Computed values

gamma-titanium aluminide, (110) surface plane, 8.0 Å slab by r²SCAN => density of states within about 0.2 eV of the Fermi energy 1.021 states/eV per atom
rhombohedral AuAg intermetallic (R-3m) by WC => density of states within about 0.2 eV of the Fermi energy 0.292 states/eV per atom, average Fermi velocity 13.07 10⁵ m/s
cerium(III) oxide (Ce2O3), film, in (0001) orientation,, thickness ≈ 12 Å, Se substituted for the outermost O by r²SCAN => density of states within about 0.2 eV of the Fermi energy 0.552 states/eV per atom, spin polarization P close to the Fermi level 92.22 %, maximum site-projected spin moment 0.947 μB
monoclinic AlPb intermetallic (C2/m), (100) surface plane, 21.1 Å slab by PBE => density of states within about 0.2 eV of the Fermi energy 0.473 states/eV per atom
trigonal diniobium carbide (Nb2C) (P-3m1), (11-20) surface plane, 7.8 Å slab by PBEsol => density of states within about 0.2 eV of the Fermi energy 0.615 states/eV per atom
rocksalt zirconium nitride (Fm-3m), (001) surface plane, 9.1 Å slab by WC => density of states within about 0.2 eV of the Fermi energy 0.416 states/eV per atom
tetragonal Ag2NiSn intermetallic (P4/nmm), (100) surface plane, 8.3 Å slab by PBE (remark: doubtful) => density of states within about 0.2 eV of the Fermi energy 0.381 states/eV per atom
B27 titanium monosilicide, (100) surface plane, 13.1 Å slab by r²SCAN => density of states within about 0.2 eV of the Fermi energy 0.479 states/eV per atom
orthorhombic TiMoSi4 (titanium molybdenum silicide) (F222), (110) surface plane, 8.2 Å slab by PBE => density of states within about 0.2 eV of the Fermi energy 0.521 states/eV per atom
Al2Cu intermetallic, film, in (100) orientation,, thickness ≈ 9 Å, Ir substituted for the outermost Al by PBEsol => density of states within about 0.2 eV of the Fermi energy 0.471 states/eV per atom
A7 antimony, (0001) surface plane, 14.7 Å slab by r²SCAN+D3(BJ) => density of states within about 0.2 eV of the Fermi energy 0.094 states/eV per atom
orthorhombic Cu2GeSe3 (Imm2), (100) surface, 6.0 Å film by PBE+D3(BJ) => density of states within about 0.2 eV of the Fermi energy 0.383 states/eV per atom